| compound | space group | system | functional | remark | result |
|---|---|---|---|---|---|
| Co1 Cr1 Ni2 | No. 123 | - | LDA | - | DOS within ~0.4 eV of EF 1.343 states/eV per atom; spin polarisation in the vicinity of the Fermi level 50.11 %; maximum site-projected spin moment 1.519 μ_B |
| Cu2SnBr6 | - | neutral Cu-on-Sn antisite in a sheet, 36-atom cell | PBEsol | - | total spin magnetic moment of the cell 1 μ_B; maximum site-projected spin moment 0.370 μ_B |
| Na2 O12 Sc2 Sn3 Ti1 | No. 146 | - | PBEsol | - | ΔEf -2.4 eV/atom |
| CoAl3 | P63/mmc | (0001) surface, 15.0 Å film | PBEsol | - | work function φ 3.7 eV |
| tin disulfide | No. 141 | Ca-on-Sn substitution (Ca_Sn), 1 out of 8 | PBEsol | - | energy of substitution -0.4 eV |
| Lu1 Pd1 Sn1 | No. 157 | Hf-on-Lu substitution (Hf_Lu), 1 out of 9 | PBEsol | - | energy of substitution 0.8 eV |
| K1 Mg4 Sb3 | No. 123 | Cu-on-Mg substitution (Cu_Mg), 1 out of 16 | r²SCAN | - | lattice parameter along the a axis 4.665 Å; cell length c 11.05 Å; mean distance between the dopant and its 9 nearest neighbours 3.071 Å; relative variation of the volume per atom -2.143 % |
| Y5S6 | C2/m | (010) surface, 5.8 Å film | HSE06 | - | work function φ 2.7 eV |
| Bi1 Sb1 Sc2 Ti2 | No. 107 | neutral vacancy on the Sb sublattice (V_Sb), 30-atom simulation cell | MS-B86bl | - | DOS within ~0.4 eV of EF 1.148 states/eV per atom |
| Pt12GaSn3 | P4/mmm | neutral Pt vacancy (site 5 of 5), 32-atom cell | PBEsol | - | DOS within ~0.4 eV of EF 0.384 states/eV per atom |
| MgIn2SnAs4 | I-42m | Ge substituting for In, 1 in 10 | HSE06 | - | computed maximum gap around the Fermi energy 0.698 eV; computed electronic gap between occupied and empty levels 0.000 eV |
| Bi2 Cs2 Pd1(010) slab | No. 63 | 22.7 Å thin film | r²SCAN | - | E_vac − E_CBM 1.7 eV |
| Ge3 Sc5 | No. 193 | Sb-on-Sc substitution (Sb_Sc) (8-fold site), 1 out of 20 | HISS | - | DOS within ~0.4 eV of EF 0.407 states/eV per atom |
| Al2 Bi1 O8 Sb1(100) slab | No. 65 | 9.6 Å thin film | PBEsol | - | surface formation energy 1.8 J m-2 |
| Al1 Nb6 W1 | No. 200 | neutral Nb-on-W antisite (Nb_W), 32-atom host supercell, chemical potentials taken from the elemental phases | HSE06 | doubtful: it includes the strain energy of another functional's geometry | formation energy 0.1 eV |
| Hf1 Mg1 Mn1 Se4 | No. 74 | - | PBEsol | - | maximum site-projected spin moment 4.212 μ_B |
| HfRuCo2B | P2/m | - | r²SCAN | - | maximum site-projected spin moment 0.687 μ_B |
| Ag1 Bi1 Sb2 Te4 | No. 139 | - | r2SCAN+D3(BJ)-ATM | - | ΔEf -0.1 eV/atom |
| Ni1 Pd2(001) slab | No. 12 | 11.6 Å thin film | r²SCAN | - | net magnetization 0.5 μB/atom |
| ScPtAg | P4/nmm | neutral Ag vacancy, 24-atom cell, from the pure elements | HSE06 | doubtful: it includes the strain energy of another functional's geometry | formation energy 1.2 eV |
| Ir1 Rh3 Ta12 | No. 202 | - | r²SCAN | - | mass per unit volume 16.30 g/cc; mean nearest-neighbour (NN) spacing 2.647 Å; lattice parameter along the a axis 10.29 Å; average distance d_avg from Ir to the 12 nearest atoms 2.872 Å; average distance d_avg from Rh to the 12 nearest atoms 2.877 Å |
| Al8 Hf3 Sc1 | No. 156 | neutral vacancy on the Al sublattice (V_Al) (site 2 of 4), 36-atom simulation cell | r²SCAN | - | mean radial shift ⟨Δr⟩ of the defect's first neighbours (negative if inward) -0.148 Å; maximum host-atom displacement Δr_max 0.169 Å |
| Al3 Co1 Rh2 | No. 123 | - | r²SCAN | - | S-wave velocity of the polycrystalline material 4.000 km/s; Debye temperature ΘD from the average sound velocity 567.9 K |
| Cu1 Pt2 Ti1 | No. 123 | Mn-on-Cu substitution (Mn_Cu), 1 out of 8 | r2SCAN+rVV10 | - | DOS within ~0.4 eV of EF 0.451 states/eV per atom; spin polarisation in the vicinity of the Fermi level -8.71 %; total spin magnetic moment of the cell 4.505 μ_B; maximum site-projected spin moment 4.152 μ_B |
| Ba1 O8 S2 Sr1 | No. 164 | Cl-on-O substitution (Cl_O) (1-fold site), 1 out of 24 | HSE06 | - | computed maximum gap around the Fermi energy 2.642 eV; computed electronic gap between occupied and empty levels 2.407 eV; total spin magnetic moment of the cell 1 μ_B; maximum site-projected spin moment 0.276 μ_B |
| Ba7 Bi2 La1 Se4 | No. 1 | middle pair | HSE06 | doubtful: it includes the strain energy of another functional's geometry | pair interaction energy (negative = attractive) -0.095 eV |
| La2 Mg1 Y1(100) slab | No. 12 | 7.8 Å thin film | HSE06 | - | computed band-gap energy 0.0 eV |
| Mn3Al10 | P63/mmc | - | PBEsol+DMFT | - | largest persistent d-electron local moment in the paramagnet 0.828 μ_B; max. d-shell μ_inst 2.059 μ_B |
| Ga1 Mg1 Ru1(110) slab | No. 107 | 6.7 Å thin film | r²SCAN | - | computed band-gap energy 0.0 eV |
| Br5 P1 Rb2(100) slab | No. 107 | 19.3 Å thin film | HSE06 | - | computed direct gap Eg,dir 3.057 eV |
| Mn1 Ni1 S2 Se2 | No. 8 | - | rev-vdW-DF2 | - | net magnetization 0.4 μB/atom |
| La5 Zn3 | No. 123 | Ga-on-Zn substitution (Ga_Zn) (site 1 of 2), 1 out of 12 | PBEsol | doubtful | energy of substitution -0.6 eV |